DFT results

Calculations on MgO$_2$V [I4$_1$/amd, tetragonal] with LAK yield a largest spin moment on one atom of 2.533 μB.
Calculations on the Ga$_2$Ir$_3$Zn (110) surface [P4/mmm, tetragonal] (slab thickness = 6.4 Å) with PET-MAD-S 1.6 (machine-learned potential) yield a surface energy of 1.89 J/m2.